First-principles data

Sc12Co6Sn [Im-3] by r²SCAN → net spin moment 0.02 μ_B/atom